Calculated properties

Formula; Space group; System; Functional; Remark; Result
non-crystalline HfO2 carrying 6.7 OH per nm² of surface; -; "surface Hf atom (bonded to 6 O; 3.3 Å below the surface's top heavy atom; one of 4 alike)"; r²SCAN on r²SCAN+rVV10 geometries; one small patch, and a learned potential made the glass; "Bader atomic charge q(Hf) in the electronic ground state 2.60 e; net Bader charge of the core-ionized hafnium atom, core-hole charge included 2.74 e; highest minus lowest initial-state Hf 4f7/2 core-level shift (CLS) among like atoms 0.08 eV"
α-quartz SiO2; P3221; Hf on Si's site next to a vacancy of O, charge 0, atom: Hf with 3 O at 1.90 to 1.92 Å, part of the defect; r²SCAN; the vacancy's electrons may be shared out unevenly; ground-state q_Bader(Hf) 2.37 e